compound, symmetry, system, method, remark, result
rhombohedral Y2Si, R-3m, -, rev-vdW-DF2, -, mean density of states in a window of roughly ±0.2 eV centred on EF 1.149 states/eV per atom; Fermi-surface average of vF 2.380 10⁵ m/s
monoclinic Sc4AsSb2Bi, P2/m, biaxially strained by -2.4% in the (001) plane, DFT-HSE06, -, mean density of states in a window of roughly ±0.2 eV centred on EF 0.110 states/eV per atom; strain energy Es 11.32 meV/atom; direction-averaged in-plane stress σip (positive for tension) -3.163 GPa
tetragonal WMo5, P4/mmm, constrained to the Ta5W lattice, DFT-r2SCAN, -, mean density of states in a window of roughly ±0.2 eV centred on EF 0.552 states/eV per atom; unscreened plasma energy averaged over polarisation directions 6.962 eV; Drude plasma frequency for light polarized in the basal plane 7.000 eV; unscreened plasma frequency along c 6.884 eV; orientationally averaged ρλ figure of merit 8.021 10⁻¹⁶ Ω m²; basal-plane ρλ 8.016 10⁻¹⁶ Ω m²
rhombohedral Ti2VSe6, R-3, constrained to the SnTi2Se6 lattice, r2SCAN+D3(BJ)-ATM, -, mean density of states in a window of roughly ±0.2 eV centred on EF 0.377 states/eV per atom; spin polarization near EF 62.60 %; maximum local spin moment 1.519 μB
orthorhombic FeV2, Cmcm, -, DFT-r2SCAN, -, "mean density of states in a window of roughly ±0.2 eV centred on EF 0.821 states/eV per atom; arithmetic mean of the Voigt and Reuss shear moduli 99.20 GPa; polycrystalline Young's modulus (Hill) 261.2 GPa; Voigt-Reuss-Hill Poisson ratio ν_VRH 0.317; speed of sound (longitudinal, polycrystalline) 7.120 km s⁻¹; transverse acoustic velocity vT in polycrystalline form 3.689 km s⁻¹"
cubic CoMn2Ge, F-43m, "+1.5% shear, axes [110] and [001]", DFT (LDA), doubtful, mean density of states in a window of roughly ±0.2 eV centred on EF 1.034 states/eV per atom; Fermi-surface average of vF 1.141 10⁵ m/s; spin polarization near EF 75.90 %; maximum local spin moment 2.919 μB
tetragonal Au3Pd, I4/mmm, -, N12, -, mean density of states in a window of roughly ±0.2 eV centred on EF 0.316 states/eV per atom; Fermi-surface average of vF 9.356 10⁵ m/s; unscreened plasma energy averaged over polarisation directions 7.087 eV; Drude plasma frequency for light polarized in the basal plane 7.083 eV; unscreened plasma frequency along c 7.096 eV; orientationally averaged ρλ figure of merit 9.910 10⁻¹⁶ Ω m²
hexagonal MoN, P63/mmc, -0.75% axial strain in the [0001] direction, HSE12, -, mean density of states in a window of roughly ±0.2 eV centred on EF 0.250 states/eV per atom; strain energy Es 1.183 meV/atom; stress along the uniaxial loading direction (positive for tension) -5.755 GPa
rhombohedral In3Ba2Ge, R-3m, -, DFT-HSE06, -, mean density of states in a window of roughly ±0.2 eV centred on EF 0.380 states/eV per atom; arithmetic mean of the Voigt and Reuss shear moduli 26.88 GPa; polycrystalline Young's modulus (Hill) 65.13 GPa; c11 78.23 GPa; c12 21.67 GPa; c13 20.47 GPa
orthorhombic GaPd4, Cmmm, constrained to the Pd4Si lattice, TM, -, mean density of states in a window of roughly ±0.2 eV centred on EF 0.526 states/eV per atom
monoclinic Sn2Si3C3, Pm, biaxially strained by -0.5% in the (100) plane, DFT-r2SCAN, -, mean density of states in a window of roughly ±0.2 eV centred on EF 0.178 states/eV per atom; strain energy Es 0.402 meV/atom; direction-averaged in-plane stress σip (positive for tension) -0.981 GPa
Cu3GaS4, I-42m, -, r2SCAN+D3(BJ)-ATM+SOC, -, mean density of states in a window of roughly ±0.2 eV centred on EF 0.646 states/eV per atom
cubic LuB6, Pm-3m, -, DFT (LDA), -, mean density of states in a window of roughly ±0.2 eV centred on EF 0.117 states/eV per atom
rhombohedral LaSrSbS, R3m, constrained to the SrLaAsS lattice, AM05, -, mean density of states in a window of roughly ±0.2 eV centred on EF 0.095 states/eV per atom
monoclinic Hf4CO, P2/m, -, MS0, -, mean density of states in a window of roughly ±0.2 eV centred on EF 0.690 states/eV per atom
monoclinic SnPb2ZnTe4, P2/m, -, DFT-PBEsol, -, "mean density of states in a window of roughly ±0.2 eV centred on EF 0.169 states/eV per atom; arithmetic mean of the Voigt and Reuss shear moduli 20.68 GPa; polycrystalline Young's modulus (Hill) 54.28 GPa; Voigt-Reuss-Hill Poisson ratio ν_VRH 0.312; speed of sound (longitudinal, polycrystalline) 3.140 km s⁻¹; transverse acoustic velocity vT in polycrystalline form 1.641 km s⁻¹"